Calculated properties

Q: What does PBEsol give for Ti8CN3 (C222)?
A: The lattice parameter a is 5.840 Å, the b-axis lattice constant is 8.795 Å, the c-axis lattice parameter is 5.843 Å, the calculated density is 4.836 g cm⁻³, the mean nearest-neighbour (NN) spacing is 2.043 Å and the shortest center-to-vertex distance in the C coordination polyhedron is 2.058 Å.

Task: estimate the PBEsol result for lithium niobite (NbLiO2).
Answer: calculated energy band gap 1.62 eV

Q: What does PBEsol give for GePbCSn (Pmm2) (remark: doubtful: it includes the strain energy of another functional's geometry)?
A: The enthalpy of formation is 0.82 eV/atom.

Q: What does PBEsol give for IrRh4Fe5 (P4/m)?
A: The magnetization M is 2.12 μB per atom.